With DFT (PBEsol), we obtain for MnFeAu₄Ag₁₂ (P1̄, #2) an excess enthalpy over a mechanical mixture of C2/m MnAu₂Ag₆ and C2/m FeAu₂Ag₆ of -1.228 meV/atom, an isotropic Poisson ratio (VRH) of 0.373, an aggregate compressional wave velocity VP of 3.827 km/s, an isotropic aggregate VS of 1.724 km/s and a θD^el of 228.0 K.